Computed values

formula  symmetry  theory  elastic constant C13 [GPa]  elastic constant C33 [GPa]  elastic constant C44 [GPa]  Poisson's ratio (Hill average)
HfPtAg  I4mm  HISS  104.8  251.4  79.44  0.308